Computed values

| formula | symmetry | system | theory | remark | result | lab value |
|---|---|---|---|---|---|---|
| Rh | Fm-3m | - | r2SCAN | - | N(E) within ~0.4 eV of EF 1.336 states/eV per atom | - |
| tungsten (W) | No. 229 | - | LAK | - | N(E) within ~0.4 eV of EF 0.371 states/eV per atom | - |
| rock-salt lanthanum phosphide | - | - | PBEsol | - | N(E) within ~0.4 eV of EF 0.212 states/eV per atom; G_VRH 46.27 GPa; VRH-averaged elastic modulus E 115.9 GPa; elastic stiffness coefficient c11 181.1 GPa; elastic stiffness coefficient c12 26.71 GPa; elastic stiffness coefficient c44 32.41 GPa | - |
| AgPb | No. 123 | - | TPSS | - | N(E) within ~0.4 eV of EF 0.367 states/eV per atom | - |
| LuCo3B2 | No. 191 | - | PBEsol | - | N(E) within ~0.4 eV of EF 0.644 states/eV per atom; G_VRH 137.8 GPa; VRH-averaged elastic modulus E 345.9 GPa; elastic stiffness coefficient c11 423.7 GPa; elastic stiffness coefficient c12 108.8 GPa; elastic stiffness coefficient c13 175.5 GPa | - |
| TaAu3 | No. 225 | - | PBEsol | - | N(E) within ~0.4 eV of EF 0.391 states/eV per atom; highest Γ-point phonon frequency of the simulation cell 140.8 cm^-1 | - |
| AlB2-type zirconium diboride | No. 191 | - | TPSS | - | N(E) within ~0.4 eV of EF 0.092 states/eV per atom | - |
| AlCu | No. 123 | - | r2SCAN | - | N(E) within ~0.4 eV of EF 0.278 states/eV per atom | - |
| rock-salt titanium nitride | No. 225 | - | PBE | - | N(E) within ~0.4 eV of EF 0.421 states/eV per atom | - |
| Y2BiAs | No. 123 | - | LDA | - | N(E) within ~0.4 eV of EF 0.123 states/eV per atom | - |
| ZrTaC2 | No. 123 | 1 + 1 superlattice | PBEsol | doubtful | N(E) within ~0.4 eV of EF 0.278 states/eV per atom | - |
| diamond-cubic germanium | No. 227 | - | PBEsol | - | N(E) within ~0.4 eV of EF 0.039 states/eV per atom; G_VRH 47.94 GPa; VRH-averaged elastic modulus E 116.3 GPa; elastic stiffness coefficient c11 115.0 GPa; elastic stiffness coefficient c12 43.61 GPa; elastic stiffness coefficient c44 58.43 GPa | shear modulus = 54.8 GPa, Young's modulus = 133 GPa (single crystal, 298 K, whisker, along its axis), C11 = 124 GPa (diamond, 298 K, ultrasound), C12 = 48.3 GPa (diamond, 300 K), C44 = 67.1 GPa (diamond structure) |